Computed values

the study of adsorption in BEEF-vdW (on RPBE's structures) gives the (011) orthorhombic Pt3Si surface a Bayesian error estimate σ for the adsorption energy of oxygen (BEEF-vdW) of 0.22 eV, a Bayesian error estimate σ for the adsorption energy of carbon (BEEF-vdW) of 0.31 eV and a spread of the difference between the C* and O* binding energies across the BEEF-vdW ensemble of 0.45 eV.
HSE06+D3 predicts that MgZnTe2 in I-42d has a theoretical bandgap of 3.0 eV.
r²SCAN+rVV10 gives Sr3BSbN2 in P212121 a total magnetic moment per atom of 0.0 μB/atom.
r²SCAN gives Zr2O2Te in P-3m1 a formation enthalpy of -2.4 eV per atom.
r²SCAN predicts that the (114) surface of SrRuSn4 in I4/mcm has an E_surf of 0.7 J m-2.
r²SCAN+rVV10 gives CoSe2 in P-3m1 an energy per unit area required to peel a layer from the bulk of 37.4 meV Å⁻² and an exfoliation energy per unit area without the van der Waals term of 17.6 meV Å⁻².
r²SCAN gives a neutral sulfur monovacancy in KBa4SiS4 in Pban a change in net magnetic moment per vacancy of 0.97 μ_B.
r²SCAN predicts that the (110) Hf2TiSi2 surface in P4/mbm has an E_surf of 2.5 J m-2.
r²SCAN gives RbBa3TaO6 in R-3c a rigidity modulus of 35 GPa and a Young's modulus of 90 GPa.
NEVPT2 predicts that Mg2SiO4 in Fd-3m has a Ni²⁺ ³A_2 → ³T_2 transition energy of 1.21 eV, a ³T1(F) crystal-field transition energy of divalent nickel of 2.03 eV and a Ni²⁺ ³T_1(P) band position of 3.60 eV.
r²SCAN gives Co4Sc3Cr2V3O16 in P1 a bulk modulus B of 181 GPa.
r²SCAN predicts that LaYCu6Ga4Rh4O24 in Fd-3 has a rigidity modulus of 103 GPa and a Young's modulus of 268 GPa.